Simulation summary

## Ga4CO4 (Cmc21), on the lattice of Al4CO4
LDA results
calculated band gap: 3.13 eV

## hcp Cu
r²SCAN results
elastic Debye temperature: 358.9 K
experimental value: Cu (phase not stated): Debye temperature 315 K (14 to 773 K, calorimetric, heat capacity Debye fit)

## TaTiCo₃Cu (R3m, rhombohedral)
SOGGA11 results
volume: 13.3 Å³ per atom

## Al2GeSe (I-42d), -2.4% biaxial strain in the (001) plane
SevenNet-0 (machine-learned potential) results
volume: 23.4 Å³ per atom

## SrReTeO₆ (P312, trigonal)
HSE results
largest spin moment on one atom: 0.709 μB

## PbSn₂HgSe₄ (Cmmm, orthorhombic)
HSEsol results
remark: doubtful: it includes the strain energy of another functional's geometry
energy relative to the P2/m order: -6.366 meV/atom

## NaRb₂Ag₃BiSb (R3m, rhombohedral)
HSE results
mean electron effective mass: 0.26 electron masses

## TiMo₂Si₃Ge₃ (C2, monoclinic)
mBEEF results
calculated band gap: 0.00 eV

## Ir₃GaGe₂ (P6/mmm, hexagonal)
GGA-PBEsol results
volume: 16.8 Å³ per atom

## Sr₂Ta₂O₇ (Cmc2₁, orthorhombic), +0.75% [010] uniaxial strain
r²SCAN results
mean electron effective mass: 0.73 electron masses

## Be₂Sn₂P₃Sb (C2, monoclinic)
PET-OMAD-S (machine-learned potential) results
bulk modulus: 68 GPa

## Ca₄NiO₆ (R3̄c, rhombohedral)
r²SCAN results
formation energy: -2.66 eV per atom

## Sr₂SnH₈ (C2/m, monoclinic)
GGA-PBEsol results
calculated smallest direct gap: 2.420 eV

## Nb2CN (P-3m1), +0.75% biaxial strain in the (10-10) plane
rev-vdW-DF2 results
density of states within about 0.4 eV of the Fermi level: 0.405 states/eV per atom

## Hf₂Nb₃N₄ (P3̄m1, trigonal)
PET-OMat-S (machine-learned potential) results
volume: 12.3 Å³ per atom

## In₂BiSb (P2₁/m, monoclinic), biaxially strained by +0.75% in the (100) plane
HSE results
calculated band gap: 0.00 eV